Crystal; Symmetry; Functional; Result
CoPtNi₃Cu₂Al₇; Amm2; GGA-PBEsol; average distance from Pt to its 8 nearest neighbors 2.582 angstrom
Zr₄Pd₃PtSnGeSi₂; Cm; HSE; "average distance from Pt to its 8 nearest neighbors 2.668 angstrom; average distance from Pd to its 8 nearest neighbors 2.663 angstrom"